Calculated properties

1. Y3Re7In2 [R-3m], (0001) surface plane: r2SCAN specific surface energy 1.5 J/m²
2. La2YAlTe6 [Cmc21], temperature: 300: derived from AMSET without the carriers' screening of phonons (r2SCAN's bands fitted to HSE06's, with spin-orbit coupling), and from the phonons' Boltzmann equation (r2SCAN+rVV10) p-type zT_max at 900 K with κ_lat extrapolated from 300 K 0.8
3. BiAsO3 [P21/c]: HSE06+D3 volume 15 Å³/atom
4. ordered Ga0.875Al0.125Sb0.5As0.5 [Pm], (010) surface plane: r2SCAN+rVV10 specific surface energy 0.7 J/m²
5. TmMg7Pd8Sn8 [F-43m]: r2SCAN, from the optical spectrum intraband plasma frequency 5.04 eV
6. LiBSe2 [P-4m2]: r2SCAN+rVV10 net magnetization 0.0 μ_B/atom
7. Gd2Si2O7 [P21/c], (010) surface plane: r2SCAN specific surface energy 0.9 J/m²
8. CoNiBe2 [P4/mmm], (221) surface plane, no spin: r2SCAN specific surface energy 3.1 J/m²
9. BaBeI4 [Pnma]: r2SCAN+rVV10 E_form -1.3 eV/atom
10. cristobalite-type BPO4 [I-4], temperature: 300: HSE06 lattice thermal conductivity along the c axis at 300 K (BTE, HSE06) 42.94 W/(m·K)
11. Ru2ZrGe [Fm-3m]: r2SCAN E_form -0.7 eV/atom
12. YScO3 [R-3], (10-11) surface plane: r2SCAN+rVV10 specific surface energy 1.7 J/m²
13. KNaLaAg(BO3)2 [P21/c]: HSE06 net magnetization 0.0 μ_B/atom
14. ScGeO [P4/nmm], (102) surface plane: r2SCAN WF 3.9 eV
15. SiB4As3 [P-43m], (100) surface plane: r2SCAN specific surface energy 1.7 J/m²
16. Ac2HPO2 [Cmcm]: r2SCAN+D4 K0 86 GPa